We ran DFT-r2SCAN on wurtzite AlN doped with 16.7% In on the cation sites ((0001) film, ε_xx = ε_yy = 0%, single SQS cell (Al40In8N48)) (remark: not checked against measurements) and found that its v_L along c at constant D is 9.58 km/s.
When wurtzite AlN doped with 16.7% Lu on the cation sites ((0001) film, ε_xx = ε_yy = -2%, single SQS cell (Al40Lu8N48)) is calculated with DFT-r2SCAN (remark: not checked against measurements), the v_L along c at constant D is 8.49 km/s.
We ran DFT-HSE06 on wurtzite AlN with substitutional Zn (8.33% of cations) and substitutional O (8.33% of anions) (cell and ions relaxed to zero stress, single Al44Zn4N44O4 SQS cell) and found that its v_L along c at constant D is 10.57 km/s.
When wurtzite GaN with In on 41.7% of the cation sites (stress-free, one quasi-random Ga28In20N48 cell) is calculated with r2SCAN+rVV10 (remark: not checked against measurements), the v_L along c at constant D is 7.00 km/s.
When wurtzite Al0.75Sc0.25N with substitutional Hf (2.08% of cations) and substitutional C (2.08% of anions) (cell and ions relaxed to zero stress, single Al35Sc12HfCN47 SQS cell) is calculated with DFT-r2SCAN, the v_L along c at constant D is 8.97 km/s.
We ran DFT (LDA) on wurtzite GaN alloyed with Be and Ti at 12.5% and 12.5% of the cation sites, respectively (cell and ions relaxed to zero stress, single Ga36Be6Ti6N48 SQS cell) (remark: not checked against measurements) and found that its v_L along c at constant D is 7.78 km/s.
We ran DFT-PBEsol on wz-Al0.75Sc0.25N with O impurities on 6.25% of anion lattice sites, compensated by vacancies on 2.08% of cation lattice sites (cell and ions relaxed to zero stress, single Al35Sc12N45O3 SQS cell) and found that its v_L along c at constant D is 9.01 km/s.
We ran r2SCAN+rVV10 on wurtzite GaN doped with 8.33% Lu on the cation sites ((0001) film, ε_xx = ε_yy = -2%, single SQS cell (Ga44Lu4N48)) (remark: not checked against measurements) and found that its v_L along c at constant D is 7.60 km/s.
We ran r2SCAN+rVV10 on hexagonal wurtzite AlN (cell relaxed to zero stress) and found that its v_L along c at constant D is 11.21 km/s.
When wurtzite AlN doped with 8.33% Lu on the cation sites ((0001) film, ε_xx = ε_yy = -3%, single SQS cell (Al44Lu4N48)) is calculated with DFT (LDA) (remark: not checked against measurements), the v_L along c at constant D is 9.79 km/s.
We ran DFT-HSE06 on wurtzite GaN with Mg on 12.5% of the cation sites and Si on 12.5% of the cation sites (stress-free, one quasi-random Ga36Mg6Si6N48 cell) (remark: not checked against measurements) and found that its v_L along c at constant D is 8.34 km/s.
When wurtzite AlN alloyed with Ca and Zr at 8.33% and 8.33% of the cation sites, respectively ((0001) film, ε_xx = ε_yy = 0%, single SQS cell (Al40Ca4Zr4N48)) is calculated with DFT (LDA) (remark: not checked against measurements), the v_L along c at constant D is 9.30 km/s.
When wurtzite Al0.75Sc0.25N with Ca on 4.17% of the cation sites and Zr on 4.17% of the cation sites (stress-free, one quasi-random Al32Sc12Zr2Ca2N48 cell) is calculated with DFT-r2SCAN, the v_L along c at constant D is 8.86 km/s.
We ran DFT-r2SCAN on wurtzite AlN doped with 33.3% Sc on the cation sites ((0001) film, ε_xx = ε_yy = 0%, single SQS cell (Al32Sc16N48)) (remark: not checked against measurements) and found that its v_L along c at constant D is 8.85 km/s.
When wurtzite GaN with Mg on 8.33% of the cation sites and Ti on 8.33% of the cation sites (stress-free, one quasi-random Ga40Mg4Ti4N48 cell) is calculated with r2SCAN+rVV10 (remark: not checked against measurements), the v_L along c at constant D is 7.88 km/s.
When wurtzite AlN doped with 41.7% Er on the cation sites (cell and ions relaxed to zero stress, single Al28Er20N48 SQS cell) is calculated with DFT (LDA), the v_L along c at constant D is 6.04 km/s.
When wurtzite GaN doped with 16.7% Gd on the cation sites ((0001) film, ε_xx = ε_yy = -2%, single SQS cell (Ga40Gd8N48)) is calculated with r2SCAN+rVV10 (remark: not checked against measurements), the v_L along c at constant D is 6.95 km/s.
We ran DFT-r2SCAN on wurtzite Al0.75Sc0.25N alloyed with Mg and Zr at 4.17% and 4.17% of the cation sites, respectively (cell and ions relaxed to zero stress, single Al32Sc12Zr2Mg2N48 SQS cell) and found that its v_L along c at constant D is 8.91 km/s.
When wurtzite GaN with Mg on 8.33% of the cation sites and Si on 8.33% of the cation sites (stress-free, one quasi-random Ga40Mg4Si4N48 cell) is calculated with r2SCAN+rVV10 (remark: not checked against measurements), the v_L along c at constant D is 8.28 km/s.
We ran DFT-r2SCAN on wurtzite-type AlN containing Si at 6.25% of cation sites and charge-balancing cation vacancies at 2.08% of cation sites ((0001) film, ε_xx = ε_yy = -2%, single SQS cell (Al44Si3N48)) (remark: not checked against measurements) and found that its v_L along c at constant D is 11.53 km/s.
We ran DFT (LDA) on wurtzite GaN with B on 8.33% of the cation sites ((0001) film at +1% biaxial strain, one quasi-random Ga44B4N48 cell) (remark: not checked against measurements) and found that its v_L along c at constant D is 8.21 km/s.
When wurtzite GaN doped with 8.33% Y on the cation sites ((0001) film, ε_xx = ε_yy = +3%, single SQS cell (Ga44Y4N48)) is calculated with DFT-PBEsol (remark: not checked against measurements), the v_L along c at constant D is 7.11 km/s.
We ran DFT-PBEsol on wurtzite AlN doped with 16.7% Y on the cation sites ((0001) film, ε_xx = ε_yy = -2%, single SQS cell (Al40Y8N48)) (remark: not checked against measurements) and found that its v_L along c at constant D is 9.26 km/s.
We ran r2SCAN+rVV10 on wurtzite GaN alloyed with Ca and Zr at 25% and 25% of the cation sites, respectively (cell and ions relaxed to zero stress, single Ga24Ca12Zr12N48 SQS cell) (remark: not checked against measurements) and found that its v_L along c at constant D is 6.06 km/s.